Calculated properties

Q: What does GGA-PBEsol give for the band of the rock of CH3 bonded to Si (mixed with the wag of SiH2 bonded to C and Ge; Si-C stretch of CH3 bonded to Si; the lower in wavenumber of 2 such; one mode per cell) at the reacting site after the step SiH3CH3(g) → SiH2CH3* + H* (at the two atoms of one dimer (bare Ge and bare Ge)) on Si(001)-(2×1):H surface (termination intact outside the sites involved) (2.4 nm² cell) (remark: the product may have lower forms)?
A: The harmonic wavenumber is 640 1/cm.

Task: estimate the rev-vdW-DF2 result for the band of the O-H stretch of hydrogen-bonded OH bonded to Si (one mode per cell) at the reacting site after the step O-H* + O-MoCl4* → (O)2MoCl3* + HCl (earlier: MoCl5 binds at O-H and loses Cl as HCl) on amorphous SiO2 with 4.1 OH per nm² (1.5 nm² cell) (remark: such values missed their lab check in r2SCAN+rVV10; one small patch, and a learned potential made the glass; the product may have lower forms).
Answer: harmonic wavenumber 3351 1/cm